Simulation summary

## m-zirconia, O-site vacancy next to a Ga atom occupying a Zr lattice site, charge -2, spin 1/2, on the O site with 3 Zr at a mean 2.09 Å, about C1 symmetry, nucleus: Zr with 7 O at 2.09 to 2.27 Å, 3.36 Å from the atom with the most spin
hybrid DFT (HSE06) results
remark: hardly checked against measurements for such a metal; the orbital term is left out, and may be large; the isotropic part lacks core polarization
axial hyperfine parameter b of ⁹¹Zr (defined by A∥ = a + 2b): -3.15 MHz